Computed values

HF-mediated Si–N bond cleavage in the Si(OH)₃-NH₂ cluster model of SiN_x in water, no explicit water beyond the model, etchant concentration 1 mol·L⁻¹, associative mechanism by PBE0-D3(BJ)/SMD//B3LYP-D4 (remark: this method missed its lab check; the change with temperature is unreliable; ωB97M-V's Si-N barriers are far below those from measured etch rates) -> log10 of the per-bond transition state theory rate in s⁻¹ at 80 °C in 1 M etchant 9.2
the aqueous cleavage of the Si-C bond of Si(OH)3-CH2F (a cluster model of a low-k film, as made or after a plasma) by F⁻, 3 further explicit waters, etchant at 1 mol/L, associative path by PBE0-D3(BJ)/SMD//B3LYP-D4 (remark: this method missed its lab check; the change with temperature is unreliable) -> log10 of the per-bond transition state theory rate in s⁻¹ at 80 °C in 1 M etchant -8.7